First-principles data

r2SCAN meta-GGA predicts that BaSr$_2$CaCu in P4/mmm has an unsigned quadrupole coupling constant (QCC) of Sr of 37.7 MHz, a maximum strontium nuclear quadrupole resonance (NQR) frequency of 6.25 MHz, a principal component of the electric field gradient at the calcium site of -0.18 ×10²¹ V/m², an EFG asymmetry (Ca) of 0.00, an unsigned quadrupole coupling constant (QCC) of Ca of 0.179 MHz and a maximum calcium nuclear quadrupole resonance (NQR) frequency of 0.038 MHz.

r2SCAN meta-GGA gives Ba2BiCu2S5 in C2/m an unsigned quadrupole coupling constant (QCC) of Bi of 37.9 MHz, a maximum bismuth nuclear quadrupole resonance (NQR) frequency of 6.16 MHz, a principal component of the electric field gradient at the copper site of 5.70 ×10²¹ V/m², an EFG asymmetry (Cu) of 0.46, an unsigned quadrupole coupling constant (QCC) of Cu of 30.3 MHz and a maximum copper nuclear quadrupole resonance (NQR) frequency of 15.7 MHz.

r²SCAN+rVV10 gives MnGeAsO in P4/nmm an unsigned quadrupole coupling constant (QCC) of Ge of 44.4 MHz, a maximum germanium nuclear quadrupole resonance (NQR) frequency of 7.40 MHz, a principal component of the electric field gradient at the arsenic site of -3.72 ×10²¹ V/m², an EFG asymmetry (As) of 0.00, an unsigned quadrupole coupling constant (QCC) of As of 28.0 MHz and a maximum arsenic nuclear quadrupole resonance (NQR) frequency of 14.0 MHz.

r2SCAN meta-GGA gives Sc$_2$CrRu$_5$B$_2$ in P4/mbm an unsigned quadrupole coupling constant (QCC) of Cr of 2.93 MHz, a maximum chromium nuclear quadrupole resonance (NQR) frequency of 1.47 MHz, a principal component of the electric field gradient at the boron site of 0.04 ×10²¹ V/m², an EFG asymmetry (B) of 0.59, an unsigned quadrupole coupling constant (QCC) of B of 0.040 MHz and a maximum boron nuclear quadrupole resonance (NQR) frequency of 0.021 MHz.

r2SCAN meta-GGA predicts that Ba$_2$MgTe$_3$O$_{12}$ in R$\bar{3}$m has an unsigned quadrupole coupling constant (QCC) of Mg of 2.66 MHz, a maximum magnesium nuclear quadrupole resonance (NQR) frequency of 0.797 MHz, a principal component of the electric field gradient at the tellurium site of -29.1 ×10²¹ V/m² and an EFG asymmetry (Te) of 0.09.

r2SCAN meta-GGA predicts that SrZnPH in P4/nmm has an unsigned quadrupole coupling constant (QCC) of Zn of 1.77 MHz, a maximum zinc nuclear quadrupole resonance (NQR) frequency of 0.530 MHz, a principal component of the electric field gradient at the phosphorus site of -0.41 ×10²¹ V/m², an EFG asymmetry (P) of 0.00 and a principal component of the electric field gradient at the hydrogen site of 0.00 ×10²¹ V/m².

r2SCAN meta-GGA predicts that LaPdZn$_3$ in P6$_3$/mmc has an unsigned quadrupole coupling constant (QCC) of Pd of 55.3 MHz, a maximum palladium nuclear quadrupole resonance (NQR) frequency of 16.6 MHz, a principal component of the electric field gradient at the zinc site of -4.82 ×10²¹ V/m², an EFG asymmetry (Zn) of 0.27, an unsigned quadrupole coupling constant (QCC) of Zn of 14.2 MHz and a maximum zinc nuclear quadrupole resonance (NQR) frequency of 4.20 MHz.

r²SCAN+U predicts that double perovskite Ca2CoReO6 has an unsigned quadrupole coupling constant (QCC) of Co of 95.7 MHz, a maximum cobalt nuclear quadrupole resonance (NQR) frequency of 19.3 MHz, a principal component of the electric field gradient at the rhenium site of 15.5 ×10²¹ V/m², an EFG asymmetry (Re) of 0.16, an unsigned quadrupole coupling constant (QCC) of Re of 726 MHz and a maximum rhenium nuclear quadrupole resonance (NQR) frequency of 217 MHz.

r²SCAN+rVV10 gives CsBiMgSe3 in P21/m an unsigned quadrupole coupling constant (QCC) of Bi of 115 MHz, a maximum bismuth nuclear quadrupole resonance (NQR) frequency of 19.1 MHz, a principal component of the electric field gradient at the magnesium site of 0.74 ×10²¹ V/m², an EFG asymmetry (Mg) of 0.43, an unsigned quadrupole coupling constant (QCC) of Mg of 3.57 MHz and a maximum magnesium nuclear quadrupole resonance (NQR) frequency of 1.04 MHz.

r2SCAN meta-GGA predicts that Cs$_3$RbRe$_2$O$_8$ in C2/m has an unsigned quadrupole coupling constant (QCC) of Re of 372 MHz and a maximum rhenium nuclear quadrupole resonance (NQR) frequency of 102 MHz.

r²SCAN+U+rVV10 gives NiS$_2$O$_6$F$_2$ in P$\bar{3}$ an unsigned quadrupole coupling constant (QCC) of S of 13.1 MHz, a maximum sulfur nuclear quadrupole resonance (NQR) frequency of 6.53 MHz, a principal component of the electric field gradient at the oxygen site of 13.8 ×10²¹ V/m², an EFG asymmetry (O) of 0.18, an unsigned quadrupole coupling constant (QCC) of O of 8.56 MHz and a maximum oxygen nuclear quadrupole resonance (NQR) frequency of 2.55 MHz.

r²SCAN+U+rVV10 gives GdCrCl6 in C2 an unsigned quadrupole coupling constant (QCC) of Cr of 2.28 MHz and a maximum chromium nuclear quadrupole resonance (NQR) frequency of 1.18 MHz.